Computed values

hcp yttrium (No. 194), (0001) face, 13.9 Å film by DFT-LDA (remark: doubtful: it includes the strain energy of another functional's geometry) → E_surf 1.24 J m⁻²
CsKTl2O2 (P-1), neutral Cs interstitial, 36-atom cell by DFT (PBEsol) → computed largest eigenvalue gap in the neighborhood of the Fermi level 1.259 eV, computed E_gap (HOMO-LUMO) 0.000 eV
AlGaSbAs (No. 160), (112̄0) face, 8.3 Å film by DFT (PBEsol) → E_surf 0.62 J m⁻²
β-silicon nitride, point defect S_{N} (site 1 of 2), 1 in 24 by DFT (PBE) → total magnetization of the cell 1 Bohr magnetons, maximum site-projected spin moment 0.048 Bohr magnetons